1. TiN(001)/monoclinic HfO2(010)/TiN(001) capacitor with excess oxygen (3.7 atoms/nm²), Hf atom (bonded to 6 O at 2.04 to 2.16 Å; 3.4 Å into the monoclinic HfO2(010) from the electrode's outer plane) in a stack: LAK ΔSCF on r²SCAN geometries (remark: atoms' shifts narrowly missed their lab check; one small model of the interface; a final state screened by an electron from the metal, up to 1 eV under the poorly screened one; the oxide's binding energies are probably too high) E_B^F(Hf 4f, solid) − E_B^V(Hf 4f, HfF4 gas) -8.16 eV